Fr2ZrTe3O12 (space group R-3m) by r2SCAN -> effective hole mass parallel to the ab plane 6.0 m_0, m_h* (∥ c) 1.4 m_0